Crystal; Symmetry; Theory; Result
CoSO4; Cmcm; r²SCAN+U; "C11 218 GPa; C12 59.0 GPa; C13 70.3 GPa; C22 131 GPa; C23 37.1 GPa; C33 109 GPa"
monoclinic C₄N₃Zr₈; C2/m; r2SCAN meta-GGA; "C44 156 GPa; C55 154 GPa; C66 149 GPa; C15 0.7 GPa; C25 0.2 GPa; C35 0.7 GPa"
tetragonal HoIrSi₃; I4mm; r2SCAN meta-GGA; "C11 223 GPa; C12 81.2 GPa; C13 103 GPa; C33 258 GPa; C44 65.8 GPa; C66 54.1 GPa"
orthorhombic CoIr₅W₂; Amm2; r2SCAN meta-GGA; "C44 185 GPa; C55 154 GPa; C66 168 GPa"
triclinic C₁₂H₁₈; P1̄; r²SCAN+rVV10; "C45 -5.7 GPa; C46 -0.5 GPa; C56 -0.9 GPa"
Y4N2SeS2; C2/m; r2SCAN meta-GGA; "C44 47.7 GPa; C55 29.8 GPa; C66 58.7 GPa; C15 -14.2 GPa; C25 -5.5 GPa; C35 -5.0 GPa"
orthorhombic Cs₃IO₅; Cmcm; r2SCAN meta-GGA; "C11 54.8 GPa; C12 16.5 GPa; C13 26.9 GPa; C22 32.9 GPa; C23 23.7 GPa; C33 55.8 GPa"
monoclinic BaBeFO₄P; Cc; r2SCAN meta-GGA; C46 -3.1 GPa
monoclinic Cu₃NbO₁₆P₄; Pm; r2SCAN meta-GGA; "C11 103 GPa; C12 -1.2 GPa; C13 33.5 GPa; C22 149 GPa; C23 -8.4 GPa; C33 126 GPa"
Ag8Ga; I4/mmm; r2SCAN meta-GGA; "C11 156 GPa; C12 61.1 GPa; C13 90.7 GPa; C33 121 GPa; C44 40.6 GPa; C66 11.0 GPa"
monoclinic La₂MgNbO₆; P2₁/c; r2SCAN meta-GGA; "C11 278 GPa; C12 116 GPa; C13 114 GPa; C22 199 GPa; C23 114 GPa; C33 246 GPa"
triclinic Fe₂(C₂O₄)(HPO₄)₂·2H₂O; P1̄; r²SCAN+U+rVV10; "C11 74.3 GPa; C12 29.4 GPa; C13 21.2 GPa; C22 81.8 GPa; C23 21.1 GPa; C33 124 GPa"